1. substitutional Sn on the Zn site at the 180° domain wall lying in the (21-30) plane of wurtzite ZnO, IDB* wall with one kink per 2.5 unit cells, moving by kink propagation, q = +2, wall area per defect 89 Å²: r2SCAN+rVV10 shortest Sn bond length at the most stable site at the domain wall 1.98 Å, Bader atomic charge of Sn in the minimum-energy configuration at the domain wall 2.44 e, minimum Sn bond length in the lower-energy domain 1.97 Å, net atomic charge of Sn from Bader analysis, preferred domain 2.37 e